First-principles data

We ran PBE0-D3(BJ)//ωB97X-D3(BJ) on the gas-phase ion-pair formation e⁻ + Hf(MeCp)2Me(OMe) → Hf(MeCp)2(OMe)⁺ + CH3⁻ + e⁻ (remark: not checked against measurements) and found that its thermochemical threshold energy at 0 K is 8.04 eV.
We ran ωB97M-V//r2SCAN+rVV10 on butanal adsorbed on β-Si3N4(0001) with 6.0 F and 6.0 NH per nm² (coverage 0.67 per nm², intact) (remark: not checked against measurements) and found that its adsorption energy (negative if bound) is -0.68 eV.
We ran rev-vdW-DF2//r2SCAN+rVV10 on the reaction O-H* + hexyne → O-(hexyne·H)* (hexyne = 3-hexyne) on a-TiO2 with an OH site density of 4.1 sites/nm² (1.46 nm² cell) (remark: not checked against measurements; one patch of a glass that a learned potential made) and found that its reaction energy (from the separated reactants to the adsorbed products) is -1.15 eV.
When Hf on In's site next to a vacancy of In in InGaZnO4 in P2/m (Ga and Zn ordered in rows, charge -1, spin 1/2, on the In site with 6 O at a mean 2.19 Å and the In site with 6 O at a mean 2.19 Å, about C1 symmetry, nucleus: O with 1 Zn at 2.02 Å and 2 In at 2.23 Å, with the most spin) is calculated with r2SCAN on HSE06 geometries, the quadrupole coupling eQVzz/h of ¹⁷O is -12.2 MHz and the net spin on the atom (in its Voronoi cell) is 0.796 electrons.
We ran HSE06 on r2SCAN+rVV10 geometries on wurtzite Zn0.67Mg0.33O alloyed with Sr at 8.33% of the cation sites (stress-free, one quasi-random Zn28Mg16Sr4O48 cell) (remark: this method missed its lab check) and found that its calculated band gap (counting any defect levels) is 3.40 eV.
When the point defect Si_Ga in GaAs (gallium(III) arsenide) (charge +1, no free-carrier scattering) is calculated with HSE06 (partly with r2SCAN force constants) + T-matrix and Boltzmann transport (remark: the same calculation in r2SCAN missed its lab check on dopants that give free carriers; the defect's scattering is probably a little low), the lattice thermal conductivity at 300 K (1e17 defects/cm³) is 46.2 W/(m K), the lattice thermal conductivity at 300 K (1e18 defects/cm³) is 46.0 W/(m K), the lattice thermal conductivity at 300 K (1e19 defects/cm³) is 44.9 W/(m K), the lattice thermal conductivity at 300 K (1e20 defects/cm³) is 37.6 W/(m K) and the lattice thermal conductivity at 300 K (1e21 defects/cm³) is 21.9 W/(m K).
We ran DD-RSH-CAM on the point defect Nb_Ge in Ge (germanium) and found that its distance from the Nb atom to its nearest neighbour, Ge (charge +1) is 2.62 Å, its displacement of the Nb atom from the lattice site (charge +1) is 2.24 Å, its distance from the Nb atom to its nearest neighbour, Ge (charge 0) is 2.61 Å, its displacement of the Nb atom from the lattice site (charge 0) is 2.26 Å, its distance from the Nb atom to its nearest neighbour, Ge (charge -1) is 2.62 Å and its displacement of the Nb atom from the lattice site (charge -1) is 2.30 Å.
We ran r2SCAN ΔSCF on r2SCAN+rVV10 geometries on a Ru atom (in C7H5O2Ru; bonded to 7 C, and to 2 Ru of the surface) of reacted RuCpEt(CO)2 (split into C7H5O2Ru (on Ru) and C2H5 (on Ru)) on 0.25 ML O(hcp)/Ru(0001)-(2×2) (coverage 0.99 per nm²) (remark: not checked against measurements; other products may be lower; less sure for a transition metal in a compound) and found that its core-level Ru 3d5/2 binding-energy shift (relative to Ru bonded to 8 C in gaseous RuCpEt(CO)2, after adding the adsorbate-free surface's work function) is -1.67 eV, its initial-state part of the Ru 3d5/2 shift (relative to Ru bonded to 8 C in gaseous RuCpEt(CO)2, after adding the adsorbate-free surface's work function) is 1.10 eV and its final-state (screening) part of the Ru 3d5/2 shift (relative to Ru bonded to 8 C in gaseous RuCpEt(CO)2, after adding the adsorbate-free surface's work function) is -2.77 eV.
We ran LAK on r2SCAN geometries on InGaZnO4 (R3m) doped with magnesium to 7.7×10²⁰ atoms/cm³ (6.25% of the zinc sites) (crystal with Ga and Zn in separate layers, periodic array of neutral dopants, at the undoped r2SCAN lattice, no spin-orbit coupling) (remark: not checked against measurements) and found that its dopant scattering potential for electrons (rms matrix element times cell volume, between states 0.60 Å⁻¹ apart and 1.09 eV from the band edge) is 17 eV Å³.
We ran r2SCAN on the C_i–C_Si complex in Si (elemental silicon) (in its lowest form at each charge) (remark: the spin is unsure) and found that its lowest principal value of the elastic dipole (positive if it expands the crystal) (charge 0) is -9.1 eV, its middle principal value of the elastic dipole (positive if it expands the crystal) (charge 0) is -9.1 eV and its highest principal value of the elastic dipole (positive if it expands the crystal) (charge 0) is 5.9 eV.
We ran r2SCAN on dissolved Na in TaSi2 in P6222 (rich limits set by the pure elements or spontaneous vacancies, ignoring other compounds) (remark: not checked against measurements) and found that its equilibrium activation energy of diffusion as an interstitial, from its most stable site (Ta-rich) is 5.14 eV and its equilibrium activation energy of diffusion as an interstitial, from its most stable site (Si-rich) is 4.97 eV.
We ran rev-vdW-DF2 on the SiCl2 adsorption complex on clean Mo(110) (coverage 0.89 per nm², intact) (remark: at best metastable, as a reacted form is lower in r2SCAN+rVV10) and found that its shortest bond from adsorbate Si to surface Mo is 2.43 Å.